{"formula": "β-Si₃N₄(0001) with 6.0 × 10¹⁴ Si-H and 6.0 × 10¹⁴ NH cm⁻²", "case": "etch step (*N)2(*NH)SiH + HCl(g) → (*N)(*NH)SiHCl + *NH (HCl breaking the Si-N back bond (to *N)), A_cell = 1.50 nm²", "xc": "r2SCAN+rVV10", "interatomic distance between the newly bonded Si and Cl atoms in the product [Å]": 2.24, "interatomic distance between the newly bonded N and H atoms in the product [Å]": 1.01}